First-principles data

gas-phase reaction [AlH2(vinyl)]2 → 2 AlH2(vinyl) by a collision-limit estimate on CCSD(T)//PBE0-D3(BJ) (remark: not checked against measurements) => log10 of an upper bound on the high-pressure rate constant in s⁻¹ (200 °C) 4.3, log10 of an upper bound on the high-pressure rate constant in s⁻¹ (300 °C) 7.0, log10 of an upper bound on the high-pressure rate constant in s⁻¹ (400 °C) 8.8
gas-phase reaction Ti(NMe2)3(OCH2CF3) → Ti(NMe2)3 + OCH2CF3 by a collision-limit estimate on ωB97M-V//PBE0-D3(BJ) (remark: not checked against measurements; unsure, as CCSD(T) disagrees) => log10 of an upper bound on the high-pressure rate constant in s⁻¹ (200 °C) -28.9, log10 of an upper bound on the high-pressure rate constant in s⁻¹ (300 °C) -20.3, log10 of an upper bound on the high-pressure rate constant in s⁻¹ (400 °C) -14.3
the gas-phase reaction TiCl3(NC4H8) → TiCl3 + NC4H8, NC4H8: pyrrolidino by a collision-limit estimate on PBE0-D3(BJ) (remark: not checked against measurements) => log10 of an upper bound on the high-pressure rate constant in s⁻¹ (200 °C) -12.6, log10 of an upper bound on the high-pressure rate constant in s⁻¹ (300 °C) -7.1, log10 of an upper bound on the high-pressure rate constant in s⁻¹ (400 °C) -3.2
gas-phase reaction Ti(CF3)(NMe2)3 → Ti(CF3)(NMe2)2 + NMe2 by a collision-limit estimate on PBE0-D3(BJ) (remark: not checked against measurements; a species has a lower, rearranged form) => log10 of an upper bound on the high-pressure rate constant in s⁻¹ (200 °C) -15.9, log10 of an upper bound on the high-pressure rate constant in s⁻¹ (300 °C) -9.4, log10 of an upper bound on the high-pressure rate constant in s⁻¹ (400 °C) -4.9
the gas-phase reaction Ti(NH2)(NMe2)3 → Ti(NH2)(NMe2)2 + NMe2 by a collision-limit estimate on ωB97M-V//PBE0-D3(BJ) (remark: not checked against measurements; unsure, as CCSD(T) disagrees) => log10 of an upper bound on the high-pressure rate constant in s⁻¹ (200 °C) -14.3, log10 of an upper bound on the high-pressure rate constant in s⁻¹ (300 °C) -8.4, log10 of an upper bound on the high-pressure rate constant in s⁻¹ (400 °C) -4.2
gas-phase reaction CuF2 → CuF + F by a collision-limit estimate on r2SCAN-D4//PBE0-D3(BJ) (remark: not checked against measurements; the program warned about an electronic state) => log10 of an upper bound on the high-pressure rate constant in s⁻¹ (200 °C) -26.0, log10 of an upper bound on the high-pressure rate constant in s⁻¹ (300 °C) -18.5, log10 of an upper bound on the high-pressure rate constant in s⁻¹ (400 °C) -13.3
gas-phase reaction PH2(CF3) → PH2 + CF3 by a collision-limit estimate on CCSD(T)//PBE0-D3(BJ) (remark: not checked against measurements) => log10 of an upper bound on the high-pressure rate constant in s⁻¹ (200 °C) -14.6, log10 of an upper bound on the high-pressure rate constant in s⁻¹ (300 °C) -8.8, log10 of an upper bound on the high-pressure rate constant in s⁻¹ (400 °C) -4.8
the gas-phase reaction MoBr2 → MoBr + Br by a collision-limit estimate on CCSD(T)//PBE0-D3(BJ) (remark: not checked against measurements) => log10 of an upper bound on the high-pressure rate constant in s⁻¹ (200 °C) -19.8, log10 of an upper bound on the high-pressure rate constant in s⁻¹ (300 °C) -13.6, log10 of an upper bound on the high-pressure rate constant in s⁻¹ (400 °C) -9.3
gas-phase reaction Ti(NMe2)3(OSiH3) → Ti(NMe2)3 + OSiH3 by a collision-limit estimate on ωB97M(2)//PBE0-D3(BJ) (remark: not checked against measurements) => log10 of an upper bound on the high-pressure rate constant in s⁻¹ (200 °C) -40.2, log10 of an upper bound on the high-pressure rate constant in s⁻¹ (300 °C) -29.9, log10 of an upper bound on the high-pressure rate constant in s⁻¹ (400 °C) -22.7
gas-phase reaction TaF4(OH) → TaF3(OH) + F by a collision-limit estimate on CCSD(T)//PBE0-D3(BJ) (remark: not checked against measurements) => log10 of an upper bound on the high-pressure rate constant in s⁻¹ (200 °C) -47.1, log10 of an upper bound on the high-pressure rate constant in s⁻¹ (300 °C) -35.8, log10 of an upper bound on the high-pressure rate constant in s⁻¹ (400 °C) -27.9
gas-phase reaction Cu(hfac)(vtms) → Cu(vtms) + hfac, hfac: hexafluoroacetylacetonato, vtms: vinyltrimethylsilane by a collision-limit estimate on r2SCAN-D4//PBE0-D3(BJ) (remark: not checked against measurements) => log10 of an upper bound on the high-pressure rate constant in s⁻¹ (200 °C) -34.2, log10 of an upper bound on the high-pressure rate constant in s⁻¹ (300 °C) -24.4, log10 of an upper bound on the high-pressure rate constant in s⁻¹ (400 °C) -17.6
the gas-phase reaction WCl(NMe2)5 → W(NMe2)5 + Cl by a collision-limit estimate on ωB97M-V//PBE0-D3(BJ) (remark: not checked against measurements; the functionals disagree widely) => log10 of an upper bound on the high-pressure rate constant in s⁻¹ (200 °C) -19.3, log10 of an upper bound on the high-pressure rate constant in s⁻¹ (300 °C) -13.0, log10 of an upper bound on the high-pressure rate constant in s⁻¹ (400 °C) -8.6
gas-phase reaction AuCl(thf) → AuCl + THF, thf: tetrahydrofuran by a collision-limit estimate on ωB97M(2)//PBE0-D3(BJ) (remark: not checked against measurements) => log10 of an upper bound on the high-pressure rate constant in s⁻¹ (200 °C) 1.7, log10 of an upper bound on the high-pressure rate constant in s⁻¹ (300 °C) 4.5, log10 of an upper bound on the high-pressure rate constant in s⁻¹ (400 °C) 6.5
gas-phase reaction [SrBr2]2 → 2 SrBr2 by a collision-limit estimate on PBE0-D3(BJ) (remark: not checked against measurements) => log10 of an upper bound on the high-pressure rate constant in s⁻¹ (200 °C) -5.4, log10 of an upper bound on the high-pressure rate constant in s⁻¹ (300 °C) -1.1, log10 of an upper bound on the high-pressure rate constant in s⁻¹ (400 °C) 1.9
gas-phase reaction Mn(Me-amd)2 → Mn(Me-amd) + Me-amd, Me-amd: N,N'-dimethylacetamidinato by a collision-limit estimate on ωB97M(2)//PBE0-D3(BJ) (remark: not checked against measurements) => log10 of an upper bound on the high-pressure rate constant in s⁻¹ (200 °C) -22.2, log10 of an upper bound on the high-pressure rate constant in s⁻¹ (300 °C) -14.8, log10 of an upper bound on the high-pressure rate constant in s⁻¹ (400 °C) -9.7
the gas-phase reaction GeBr → Ge + Br by a collision-limit estimate on PBE0-D3(BJ) (remark: not checked against measurements) => log10 of an upper bound on the high-pressure rate constant in s⁻¹ (200 °C) -23.1, log10 of an upper bound on the high-pressure rate constant in s⁻¹ (300 °C) -16.6, log10 of an upper bound on the high-pressure rate constant in s⁻¹ (400 °C) -12.0